{"compound": "Ag", "space_group": "No. 225", "system": "O interstitial defect (Oᵢ), most favorable position, O 6-fold coordinated by Ag", "method": "r²SCAN", "shortest O-Ag interatomic distance [Å]": 2.25, "distance between the O atom and the closest Ag site of the perfect lattice [Å]": 2.05}